First-principles data

1. bare Cu(111), reaction pyrrole → C4H4N* + H* (by C-H scission), 0.88 nm² cell: optB88-vdW//r2SCAN+rVV10 (remark: r2SCAN+rVV10 missed its lab check on barriers) activation barrier (from the adsorbed state) 1.55 eV, transition-state energy (relative to the separated reactants) 0.84 eV
2. clean Si(001)-(2×1), reaction NH3(g) → NH2* + H* (dissociative adsorption) at neighbouring atoms of two dimers in one row (bare Ge and bare Ge), 2.36 nm² supercell: RPBE//r2SCAN+rVV10 (remark: r2SCAN+rVV10 missed its lab check on barriers; a state with two lone dangling bonds may have a lower, spin-polarized form; the adsorbed state is at another site) activation barrier (from the adsorbed state) 1.65 eV
3. clean 2×1-reconstructed Si(001) surface containing rebonded SB steps, reaction SiCl2(g) → SiCl2* (addition to dangling bonds; the Si atom bridges the two sites) at two neighbouring rebonded atoms at a step's foot (bare Si and bare Si), 4.73 nm² supercell: r2SCAN+rVV10 (remark: this method missed its lab check on barriers; no saddle was found; the steps were kept buckled, though a level form with spins is lower in some methods) activation barrier (from the start of the path) 0.00 eV
4. amorphous SiO2 with 4.1 OH per nm², etch step (*O)2SiF(OH) + HCl(g) → (*O)2SiClF + H2O(g) (HCl replacing OH), at a site where one Si atom starts bonded to F at 1.59, O at 1.59, O at 1.61, O at 1.63 Å, 1.45 nm² cell: RPBE//r2SCAN+rVV10 (remark: r2SCAN+rVV10 missed its lab check on barriers; one patch of a glass that a learned potential made; one site of one small amorphous model; the reference surface relaxed to a lower form; the surface is metastable, as it has a lower form) activation barrier (from the adsorbed state) 0.91 eV, transition-state energy (relative to the separated reactants) 0.95 eV, reverse barrier (from the adsorbed products) 0.82 eV, overall barrier (largest rise from any state to a later one, desorption included) 0.95 eV
5. amorphous HfO$_{2}$ with 6.7 OH/nm², reaction CF3C2H4SH → C3H4F3S* + H* (by S-H scission), surface cell area 1.19 nm²: optB88-vdW//r2SCAN+rVV10 (remark: r2SCAN+rVV10 missed its lab check on barriers; one patch of a glass that a learned potential made) activation barrier (from the adsorbed state) 0.20 eV, transition-state energy (relative to the separated reactants) -0.98 eV
6. amorphous Al$_{2}$O$_{3}$ with 7.2 OH/nm², reaction C6H4N3* + H* → benzotriazole at a full inhibitor layer of benzotriazole (bound by benzotriazole + OH* → C6H4N3* + H2O; 3.6 per nm²), surface cell area 1.11 nm²: optB88-vdW//r2SCAN+rVV10 (remark: r2SCAN+rVV10 missed its lab check on layers' densities and losses; one patch of a glass that a learned potential made; other bonds change too; the slab has a lower form) activation barrier 0.10 eV, largest barrier from a minimum on the path itself 0.12 eV, reaction energy (to the adsorbed products) -0.18 eV, reaction energy (to the separated products) 1.57 eV, desorption energy of the gaseous product 1.75 eV
7. pristine Mo(110), reaction EtSH → C2H5S* + H* (by C-H scission; EtSH = ethanethiol), surface cell area 1.12 nm²: r2SCAN+rVV10 (remark: this method missed its lab check on barriers) activation barrier (from the adsorbed state) 0.70 eV, transition-state energy (relative to the separated reactants) -1.22 eV
8. β-Si$_{3}$N$_{4}$(0001) with 6.0 × 10¹⁴ NH$_{2}$/cm² and 6.0 × 10¹⁴ NH/cm², etch step (*N)2(*NH)Si(OCH3) + HF(g) + H2O(g) → (*N)2SiF(OCH3)···*NH2 + H2O(g) (HF adding across the Si-N back bond (to *NH), with H2O as the proton's relay), cell area 1.50 nm²: HSE06-D3(BJ)//r2SCAN+rVV10 with a ωB97M-V cluster correction (remark: r2SCAN+rVV10 missed its lab check on barriers) activation barrier (from the adsorbed state) 1.15 eV, transition-state energy (relative to the separated reactants) -0.03 eV, reverse barrier (from an intermediate) 0.53 eV, overall barrier (largest rise from any state to a later one, desorption included) 1.49 eV
9. pristine TiN(100), reaction [C2H3O2]* + Mo(NtBu)2(NMe2)2 → NMe2* + [C2H3O2]Mo(NtBu)2(NMe2)* (Mo(NtBu)2(NMe2)2 = bis(tert-butylimido)bis(dimethylamido)molybdenum) at a full inhibitor layer of acetic acid (bound by AcOH → C2H3O2* + ½ H2; 5.6 per nm²), surface cell area 1.78 nm²: optB88-vdW//r2SCAN+rVV10 (remark: not checked against measurements; from a constrained structure, not a true saddle; its electronic state is in doubt) activation barrier (from the adsorbed state) 3.99 eV
10. H:In$_{0.5}$Ga$_{0.5}$P(001)-2×2, reaction Ga(CH3)3(g) + H* → Ga(CH3)2* + CH4(g) (exchange with a surface group; the molecule's C atom bonds to the surface group's H atom, and the rest of the molecule stays on the surface) at a surface P atom, one hydrogen atom per dimer, 1.28 nm² surface cell: ωB97M-V//r2SCAN+rVV10 (remark: not checked against measurements; one random arrangement of the alloy) activation barrier (from the adsorbed state) 1.29 eV, transition-state energy (relative to the separated reactants) 0.29 eV, reverse barrier (from the adsorbed products) 1.54 eV, overall barrier (largest rise from any state to a later one, desorption included) 1.29 eV
11. monolayer h-BN, etch step ClF3(g) → ClF2 (near the surface, with no covalent bond to it) + F (on 1 B), where the ClF2 is held as an anion (ClF3 breaking its Cl-F bond), 1.35 nm² cell: HSE06-D3(BJ)//r2SCAN+rVV10 (remark: not checked against measurements; a spin crossing wasn't calculated) activation barrier (from the adsorbed state) 1.17 eV, transition-state energy (relative to the separated reactants) 0.94 eV, overall barrier (largest rise from any state to a later one) 1.17 eV
12. monolayer MoS2, with one top S in 16 missing, etch step CHF3(g) → CHF2 (on 1 S) + F (on 2 Mo) (CHF3 breaking its C-F bond), 1.40 nm² cell: HSE06-D3(BJ)//r2SCAN+rVV10 (remark: not checked against measurements) activation barrier (from the adsorbed state) 1.89 eV, transition-state energy (relative to the separated reactants) 1.66 eV, reverse barrier (from an intermediate) 0.72 eV, overall barrier (largest rise from any state to a later one) 1.89 eV
13. Cu2O(100) with 5.6 bridging OH per nm² (a model of copper's native oxide), carrying the product of Ru(EtCp)2 → C14H17Ru* + H* (by C-H scission, and then H2O leaves to the gas, taking the surface's OH with it), reaction Ru(EtCp)(C7H8)* + H2 → RuH(C7H8)* + EtCpH, surface cell area 1.43 nm²: HSE06-D3(BJ)//r2SCAN+rVV10 (remark: not checked against measurements; the precursor's own reaction is doubtful; the reference surface relaxed to a lower form; the surface rearranged as it relaxed) activation barrier (from the adsorbed state) 1.95 eV, transition-state energy (relative to the separated reactants) 1.82 eV, reaction energy (from the separated reactants to the adsorbed products) 1.69 eV, reaction energy (from the separated reactants to the separated products) 2.79 eV, desorption energy of the gaseous product 1.10 eV
14. Cl-covered Ge(001)-2×1, reaction H(g) + Cl* → HCl(g) (abstraction by a radical) at a surface Ge atom, 2.56 nm² supercell: HSE06-D3(BJ)//r2SCAN+rVV10 with a CCSD(T) cluster correction (remark: r2SCAN+rVV10 missed its lab check on barriers) activation barrier (from the adsorbed state) 0.22 eV, transition-state energy (relative to the separated reactants) 0.21 eV, reverse barrier (from the adsorbed products) 1.37 eV, overall barrier (largest rise from any state to a later one, desorption included) 0.23 eV
15. native oxide of tungsten, modeled as amorphous WO$_{3}$ with 4.1 OH per nm², reaction OH* + BuSH → SBu* + H2O (BuSH = butanethiol), surface cell area 1.46 nm²: optB88-vdW//r2SCAN+rVV10 (remark: r2SCAN+rVV10 missed its lab check on barriers; from a constrained structure, not a true saddle; one patch of a glass that a learned potential made) activation barrier (from the adsorbed state) 1.35 eV, transition-state energy (relative to the separated reactants) 0.33 eV
16. amorphous Ta2O5 with 4.7 OH per nm², reaction O-H* + HfCp2Cl2 → O-Hf(C5H5)2Cl* + HCl (HfCp2Cl2 = dichlorobis(cyclopentadienyl)hafnium), 1.27 nm² cell: optB88-vdW//r2SCAN+rVV10 (remark: r2SCAN+rVV10 missed its lab check on barriers; one patch of a glass that a learned potential made; the slab has a lower form) activation barrier (from the adsorbed state) 0.70 eV, transition-state energy (relative to the separated reactants) -0.89 eV
17. N-MoO$_{2}$Cl* on AlN(0001) (surface Al terminated by 75% NH$_{2}$ and 25% NH$_{3}$), formed by reaction of MoO$_{2}$Cl$_{2}$ with N-H* and elimination of HCl, reaction MoO2Cl* + H2 → MoHO2* + HCl, surface cell area 1.00 nm²: HSE06-D3(BJ)//r2SCAN+rVV10 (remark: not checked against measurements; the polar slab has an unscreened field; the precursor's own reaction is doubtful; the reference surface relaxed to a lower form) activation barrier (from the adsorbed state) 1.48 eV, transition-state energy (relative to the separated reactants) 1.37 eV, reaction energy (from the separated reactants to the separated products) 1.70 eV, reaction energy (from the separated reactants to the separated products, with the surface annealed) 1.43 eV
18. Ru(0001) with a (2×2) overlayer of 0.25 ML O in hcp hollow sites, reaction SiMe3(NMe2) → SiMe3* + NMe2* (SiMe3(NMe2) = (dimethylamino)trimethylsilane), surface cell area 1.01 nm²: optB88-vdW//r2SCAN+rVV10 (remark: r2SCAN+rVV10 missed its lab check on barriers; a higher saddle may lie on the way) activation barrier (from the adsorbed state) 0.68 eV, transition-state energy (relative to the separated reactants) -0.35 eV
19. pristine W(110), reaction SiMe3(NHSiMe3) → C6H18NSi2* + H* (by C-H scission; SiMe3(NHSiMe3) = hexamethyldisilazane), surface cell area 1.13 nm²: optB88-vdW//r2SCAN+rVV10 (remark: r2SCAN+rVV10 missed its lab check on barriers) activation barrier (from the adsorbed state) 0.38 eV, transition-state energy (relative to the separated reactants) -0.39 eV